First-principles data

HSE06 run on oxygen vacancy near the a-HfO2/a-InGaZn4O7 interface, layer: amorphous InGaZn4O7, distance from interface 2: 0.9 Å, bonded atoms: 1 Hf + 1 In + 2 Zn (remark: one site in one model; the glass itself may hold the carrier; a nearby site is lower; a lower state of another sort isn't counted; not converged with the cell's size; a lower structure may be missing; this method missed its lab check) finished: +2/+1 trap level above the valence band edge of amorphous InGaZn4O7 = 1.51 eV, energy from the +2/+1 transition level up to the amorphous InGaZn4O7 CBM = 0.97 eV, +2/+1 trap level above the valence band edge of amorphous HfO2 = 1.53 eV, energy from the +2/+1 transition level up to the amorphous HfO2 CBM = 4.03 eV
r²SCAN run on an O vacancy with added 2 H near the interface of amorphous Al2O3 on amorphous InGaZn4O7, 0.2 Å into the amorphous Al2O3 from interface 1 (remark: one site in one model; the passivant doesn't stay bonded at the defect; a nearby site is lower; a lower state of another sort isn't counted; its depth differs with its charge; the same calculation in HSE06 missed its lab check) finished: +4/+2 trap level above the valence band edge of amorphous InGaZn4O7 = 0.57 eV